r²SCAN run on CuO2Rb (Cmcm), (110) surface plane finished: VBM depth below vacuum = 3.5 eV
r2SCAN+rVV10 run on tristrontium aluminate (I4/mmm), (001) surface plane finished: VBM depth below vacuum = 3.7 eV
r²SCAN run on CdCsLaTe3 (Cmcm), (010) surface plane finished: VBM depth below vacuum = 3.3 eV
r2SCAN+D4 run on Br2C12F8N2 (P21/c), (100) surface plane finished: VBM depth below vacuum = 5.9 eV
r²SCAN run on YAlCO (R-3m), (01-12) surface finished: VBM depth below vacuum = 3.6 eV
r²SCAN run on dolomite-type barium titanium borate, (10-14) surface plane finished: VBM depth below vacuum = 6.2 eV
r2SCAN+rVV10 run on RbBiSe2 (R-3m), (10-14) surface finished: VBM depth below vacuum = 4.6 eV
r2SCAN+rVV10 run on CaF4Rb2 (I4/mmm), (001) surface plane finished: VBM depth below vacuum = 6.8 eV
r²SCAN run on F6PbZn (R-3), (01-12) surface plane finished: VBM depth below vacuum = 9.9 eV
r²SCAN run on pyrite-type nickel diarsenide, (100) surface plane, NSP calculation finished: VBM depth below vacuum = 4.9 eV
r²SCAN run on AuNSr2 (Cmcm), (001) surface plane finished: VBM depth below vacuum = 2.9 eV
r2SCAN+rVV10 run on BiRbS2 (R-3m), (10-14) surface plane finished: VBM depth below vacuum = 4.6 eV
r²SCAN run on MgN2Ti (R-3m), (10-14) surface plane finished: VBM depth below vacuum = 4.3 eV
r²SCAN run on CN2OSr2 (Pnma), (100) surface plane finished: VBM depth below vacuum = 4.7 eV
r²SCAN run on Al4Mg2O18Si5 (Cccm), (130) surface plane finished: VBM depth below vacuum = 7.1 eV
r2SCAN+rVV10 run on F2O6P2Zr (P-3m1), (0001) surface plane finished: VBM depth below vacuum = 8.3 eV